DFT results

Q: What does perturbation theory (r2SCAN) give for tetragonal LuSc₅Au₆Sb₈ (I4̄, no. 82) (temperature: 600, bands: hse06, carriers: holes, doping: 19)?
A: The electronic contribution to the dielectric constant as entered in AMSET is 27.1.

Q: What does r2SCAN's bands fitted to HSE06's (with spin-orbit coupling) give for tetragonal Ag₂BeSiTe₄ (I4̄, no. 82) (temperature: 600, bands: hse06, carriers: electrons, doping: 19)?
A: The electronic band gap used (HSE06 hybrid functional, spin-orbit effects included) is 1.60 eV.

Q: What does r2SCAN give for rhombohedral LiPt₂Cu₂ (R3̄m, no. 166)?
A: The ρ_ph(300 K) along the best-conducting direction (r2SCAN) is 3.14 uOhm cm, the ratio of the largest to the smallest principal resistivity calculated with r2SCAN is 7.17, the phonon-limited resistivity at 77 K from the Ziman formula (r2SCAN) is 0.71 uOhm cm, the temperature coefficient of the phonon-limited resistivity at room temperature in r2SCAN is 0.361 % per K, the electron transport lifetime τ_tr at room temperature (Drude model, r2SCAN) is 24.0 fs and the r2SCAN plasma frequency is 6.81 eV.

Task: estimate the Boltzmann equation in PET-OMat, on a structure that the potential relaxed and DFT didn't result for tetragonal CsBa₂Dy₂Cd₂As₂O₄F (I4/mmm, no. 139) (temperature: 300).
Answer: coherence (tunnelling) conductivity normalised to total κ_L at room temperature (BTE, MLIP force constants) 7.00 %, Γ_4ph/Γ_total of heat-carrying modes (300 K, BTE, ML potential) 7.0 %, MFP below which phonons contribute 50% of κ_lat at room temperature (ML potential, BTE) 24.7 nm, BTE-calculated a-axis lattice thermal conductivity κ_L at room temperature using a machine learning potential (MLP) 3.23 W/(m K), MLIP-based phonon thermal conductivity in the b direction at room temperature from Boltzmann transport theory 3.23 W/(m K) and lattice thermal conductivity along [001] at room temperature obtained by solving the BTE with MLIP force constants 1.17 W/(m K)